Computed values

Formula  Space group  Case  Functional  Remark  Result
cubic boron nitride  F4̄3m  point defect Pᵢ, +3 charge state, 1 × 10²⁰ defects per cm³, excluding phonon scattering by free carriers  PBEsol (partly with r²SCAN force constants) + T-matrix and Boltzmann transport  the same calculation in r2SCAN missed its lab check on dopants that give free carriers; the defect's scattering is probably a little low; from a small supercell, whose images affect the defect strongly  reduction of the lattice thermal conductivity at 300 K 65 %; added thermal resistivity at 300 K 2.1 m K/kW
zinc-blende Ge₀.₅Si₀.₅  -  point defect Niᵢ, ordered model, charge q = 0, n_def = 1×10²⁰ cm⁻³  r²SCAN + T-matrix and Boltzmann transport  this method missed its lab check; the real, disordered material conducts heat much less well; rough, as an atom is too loosely held to be harmonic  reduction of the lattice thermal conductivity at 300 K 57 %; added thermal resistivity at 300 K 11 m K/kW
monoclinic hafnia  -  point defect C(Hf), direction-averaged, neutral vacancy-interstitial-type complex with carbon off-center, concentration 1x10^20 cm^-3  HSE06 (partly with r²SCAN force constants) + T-matrix and Boltzmann transport  the same calculation in r2SCAN missed its lab check; the host's anharmonic force constants fit less well than usual  reduction of the lattice thermal conductivity at 300 K 28 %; added thermal resistivity at 300 K 30 m K/kW
alpha-Al2O3  R-3c  Cu on Al's site, charge -2, Cu relaxed off the site, no free-carrier scattering, 1e20 defects/cm³, averaged over directions  PBEsol (partly with r²SCAN force constants) + T-matrix and Boltzmann transport  the same calculation in r2SCAN missed its lab check on dopants that give free carriers; the defect's scattering is probably a little low; may not be converged in the phonon mesh  reduction of the lattice thermal conductivity at 300 K 28 %; added thermal resistivity at 300 K 11 m K/kW
beta-silicon nitride  P6₃/m  point defect As(Si), +1 charge state, 1 × 10²⁰ defects per cm³, excluding scattering by free carriers, isotropic average  PBEsol (partly with r²SCAN force constants) + T-matrix and Boltzmann transport  the same calculation in r2SCAN missed its lab check on dopants that give free carriers; the defect's scattering is probably a little low; this method makes the pure crystal's conductivity far too high; a defect's relative effect may be much too large  reduction of the lattice thermal conductivity at 300 K 42 %
ZnInGaO4  R3m  Na on Zn's site, ordered model, charge -1, no free-carrier scattering, 1e20 defects/cm³, averaged over directions  HSE06 (partly with r²SCAN force constants) + T-matrix and Boltzmann transport  the same calculation in r2SCAN missed its lab check on dopants that give free carriers; the defect's scattering is probably a little low; the change in the bonds probably reaches beyond the atoms calculated; the real, disordered material conducts heat much less well; probably a little high, from the phonon mesh  reduction of the lattice thermal conductivity at 300 K 7.9 %; added thermal resistivity at 300 K 3.4 m K/kW
cubic magnesia  Fm3̄m  point defect Nᵢ, -1 charge state, 1 × 10²⁰ defects per cm³, excluding phonon scattering by free carriers  r²SCAN + T-matrix and Boltzmann transport  this method missed its lab check on dopants that give free carriers; the defect's scattering is probably a little low; rough, as an atom is too loosely held to be harmonic  reduction of the lattice thermal conductivity at 300 K 35 %; added thermal resistivity at 300 K 9.9 m K/kW
3C-SiC  F-43m  Cd on C's site, charge +1, 3 unpaired electrons, no free-carrier scattering, 1e20 defects/cm³  r²SCAN + T-matrix and Boltzmann transport  this method missed its lab check on dopants that give free carriers; the defect's scattering is probably a little low; leaves out scattering by the defect's spin or reorientation; may not be converged in the phonon mesh  reduction of the lattice thermal conductivity at 300 K 64 %; added thermal resistivity at 300 K 3.5 m K/kW
α-Ga2O3  R-3c  B on Ga's site, neutral, B relaxed off the site, 1e20 defects/cm³, averaged over directions  HSE06 (partly with r²SCAN force constants) + T-matrix and Boltzmann transport  the same calculation in r2SCAN missed its lab check; the change in the bonds probably reaches beyond the atoms calculated  reduction of the lattice thermal conductivity at 300 K 16 %; added thermal resistivity at 300 K 13 m K/kW
zinc-blende boron arsenide  -  point defect Niᵢ, charge q = 0, n_def = 1×10²⁰ cm⁻³  r²SCAN + T-matrix and Boltzmann transport  this method missed its lab check; rough, as an atom is too loosely held to be harmonic  reduction of the lattice thermal conductivity at 300 K 84 %; added thermal resistivity at 300 K 3.7 m K/kW
diamond cubic Si  Fd-3m  interstitial Al, charge +1, no free-carrier scattering, 1e20 defects/cm³  PBEsol (partly with r²SCAN force constants) + T-matrix and Boltzmann transport  the same calculation in r2SCAN missed its lab check on dopants that give free carriers; from a small supercell, whose images affect the defect strongly  reduction of the lattice thermal conductivity at 300 K 33 %; added thermal resistivity at 300 K 3.7 m K/kW
c-indium(III) oxide  -  V_O, charge q = 0, n_def = 1×10²⁰ cm⁻³  HSE06 (partly with r²SCAN force constants) + T-matrix and Boltzmann transport  the same calculation in r2SCAN missed its lab check; a lower structure may have been missed; this charge state may not be the stable one  reduction of the lattice thermal conductivity at 300 K 25 %; added thermal resistivity at 300 K 26 m K/kW
cubic gallium(III) arsenide  -  point defect Ca(Ga), -1 charge state, 1 × 10²⁰ defects per cm³, excluding phonon scattering by free carriers  PBEsol (partly with r²SCAN force constants) + T-matrix and Boltzmann transport  the same calculation in r2SCAN missed its lab check on dopants that give free carriers; the defect's scattering is probably a little low; from a small supercell, whose images affect the defect strongly  reduction of the lattice thermal conductivity at 300 K 53 %; added thermal resistivity at 300 K 31 m K/kW
alpha-gallium(III) nitride  -  point defect Mgᵢ, +2 charge state, 1 × 10²⁰ defects per cm³, excluding scattering by free carriers, isotropic average  HSE06 (partly with r²SCAN force constants) + T-matrix and Boltzmann transport  the same calculation in r2SCAN missed its lab check on dopants that give free carriers; the defect's scattering is probably a little low  reduction of the lattice thermal conductivity at 300 K 48 %; added thermal resistivity at 300 K 3.8 m K/kW
zinc-blende aluminium phosphide  -  point defect Mg(Al), -1 charge state, 1 × 10²⁰ defects per cm³, excluding phonon scattering by free carriers  HSE06 (partly with r²SCAN force constants) + T-matrix and Boltzmann transport  the same calculation in r2SCAN missed its lab check on dopants that give free carriers; the defect's scattering is probably a little low  reduction of the lattice thermal conductivity at 300 K 29 %; added thermal resistivity at 300 K 3.9 m K/kW
3C-gallium(III) phosphide  -  point defect W(Ga), -1 charge state, 1 × 10²⁰ defects per cm³, excluding phonon scattering by free carriers  PBEsol (partly with r²SCAN force constants) + T-matrix and Boltzmann transport  the same calculation in r2SCAN missed its lab check on dopants that give free carriers; the defect's scattering is probably a little low; from a small supercell, whose images affect the defect strongly  reduction of the lattice thermal conductivity at 300 K 62 %; added thermal resistivity at 300 K 17 m K/kW